Calculated properties

- InPd4Y5 [P4/mmm]: r2SCAN reflectance (450 nm) 39 %, reflectance (550 nm) 49 %, reflectance (633 nm) 50 %, reflectance (650 nm) 50 %
- Be2MgK2Se4 [C2/m]: r2SCAN mean Bader basin volume (K) 21.3 Å³, mean Bader basin volume (Mg) 6.1 Å³, mean Bader basin volume (Be) 2.5 Å³, mean Bader basin volume (Se) 37.9 Å³
- VMn2O4 [P1]: r2SCAN+U nearest neighbours (V–O) 1.80 Å, nearest neighbours (Mn–O) 1.91 Å
- Ca3SeO6 [P21/c]: r2SCAN calculated band gap 3.49 eV
- ZnPt6Zr [P4/mmm]: r2SCAN resistivity times mean free path along worst axis 12.9 ×10⁻¹⁶ Ω m²
- KCuRhBr6 [C2]: r2SCAN+rVV10 nearest neighbours (Cu–Br) 2.43 Å, nearest neighbours (Rh–Br) 2.47 Å, nearest neighbours (K–Br) 3.21 Å
- BiUTe [P4/nmm]: r2SCAN+rVV10 resistivity times mean free path along worst axis 172 ×10⁻¹⁶ Ω m², spin polarisation of current -73 %
- Sn3Y8AsTe4 [R-3m]: r2SCAN+rVV10 formation energy -1.41 eV/atom
- Cu2CdGeTe2Se2 [Fmm2]: r2SCAN+rVV10 interband ε2 (3 eV) 6.9, interband ε2 (5 eV) 9.3
- C18H20MnN4O8 [P-1]: r2SCAN+rVV10 elastic constant (C11) 26.5 GPa, elastic constant (C12) 15.4 GPa, elastic constant (C13) 24.5 GPa, elastic constant (C22) 20.7 GPa, elastic constant (C23) 16.7 GPa, elastic constant (C33) 86.6 GPa
- Sc6CP2 [P21/c]: r2SCAN electrons per atom (filled shells, Sc 3d) 1.9, band centre from the Fermi level (filled shells, Sc 3d) -1.92 eV, electrons per atom (filled shells, C 2p) 3.5, band centre from the Fermi level (filled shells, C 2p) -2.69 eV, electrons per atom (filled shells, P 3p) 4.1, band centre from the Fermi level (filled shells, P 3p) -3.79 eV
- Cu2O3 (copper sesquioxide) [R-3c]: r2SCAN quadrupole coupling size (O) 5.00 MHz, highest NQR line (O) 1.43 MHz
- Cd3K5F12 [P-62m]: r2SCAN resistivity times mean free path along worst axis 331 ×10⁻¹⁶ Ω m², spin polarisation of current -100 %
- BiAg2Sc [P4/mmm]: r2SCAN states at Fermi level with spin-orbit coupling 0.28 per eV per atom
- CeYbP2O8 [C2]: r2SCAN+U spin polarisation of current 100 %
- Zn2(AsO4)(OH) [Pnnm]: r2SCAN mean Bader basin volume (Zn) 9.5 Å³, mean Bader basin volume (H) 2.9 Å³, mean Bader basin volume (As) 7.7 Å³, mean Bader basin volume (O) 14.6 Å³
- Ta2CaLi2O7 [Pnma]: r2SCAN electron mass (along a) 0.41 m_e, electron mass (along c) 0.54 m_e
- GaCa4N [Cmcm]: r2SCAN+rVV10 hydrostatic bulk modulus 30.7 GPa
- NaGdTe4 [P4/nbm]: r2SCAN+rVV10 hole mass (in the ab plane) 0.31 m_e, hole mass (along c) 8.6 m_e
- double perovskite UZnSr2O6: r2SCAN shifted to the HSE06 gap refractive index at long wavelengths 2.01, electronic permittivity 4.03, refractive index at 589 nm 2.05, birefringence at long wavelengths 0.013, birefringence at 589 nm 0.014, Abbe number 32
- ZnNiLa2Ge4 [Amm2]: r2SCAN volume 20.3 Å³/atom
- BeF2 (beryllium difluoride) [P6222]: r2SCAN energy above hull 10 meV/atom, cohesive energy 5.34 eV/atom, density 2.15 g/cm³; vs experimental value: BeF2 (amorphous): density 1.986 g/cm³ (298 K); BeF2 (phase not stated): cohesive energy 5.13 eV per atom (heats of formation)
- CrIn2BiS6 [P21/m]: r2SCAN+rVV10 mean Bader charge (Bi) 1.35 e, mean Bader charge (In) 1.43 e, mean Bader charge (Cr) 1.35 e, mean Bader charge (S) -0.93 e
- Bi3La4Ca2N2 [I4/mmm]: r2SCAN+rVV10 interband ε2 (3 eV) 11, interband ε2 (5 eV) 7.8
- Cu3Ir2La3 [Cmcm]: r2SCAN mean interband ε2 from 800 to 2500 nm 37
- W2OF8 [P2/c]: r2SCAN+U+rVV10 mean Bader basin volume (W) 10.0 Å³, mean Bader basin volume (O) 14.0 Å³, mean Bader basin volume (F) 14.5 Å³
- Ba4Sn5Ge2 [P2/m]: r2SCAN interband ε2 (3 eV) 11, interband ε2 (5 eV) 6.8
- Al3Cu2MnTi3 [P-62m]: r2SCAN field gradient Vzz (Ti) -2.42 ×10²¹ V/m², field gradient's asymmetry (Ti) 0.91, quadrupole coupling size (Ti) 14.4 MHz, highest NQR line (Ti) 2.82 MHz, field gradient Vzz (Mn) 2.67 ×10²¹ V/m², field gradient's asymmetry (Mn) 0.00
- BaNb2O6 [C2/m]: r2SCAN electron density of states mass 1.8 m_e, effective density of conduction states at 300 K 6.2e+19 per cm³, distance to the next conduction band 0.49 eV, hole mass 1.9 m_e, hole density of states mass 4.5 m_e, effective density of valence states at 300 K 2.4e+20 per cm³
- AuPd2Ti [Pmmn]: r2SCAN permittivity at 633 nm (ε1) 2.3, permittivity at 633 nm (ε2) 30
- Cu3(PO4)2 (copper(II) orthophosphate) [P-1]: r2SCAN shifted to the HSE06 gap onset of direct absorption at 1 per μm 3.82 eV, calculated onset above band gap 0.07 eV, onset of direct absorption at 10 per μm 4.14 eV, direct absorption at 589 nm 0.00 per μm, efficiency of an ideal solar cell 0.5 μm thick by direct absorption 0.2 %
- Pd2BiTe2 [P63/mmc]: r2SCAN+rVV10 unscreened plasma energy of free electrons 4.67 eV, least unscreened plasma energy over polarisations 4.49 eV, lowest plasmon 16.70 eV, plasmonic quality −ε1/ε2 at 633 nm 0.50, sunlight absorbed by an opaque piece 30 %, daylight through a 10 nm film 25 %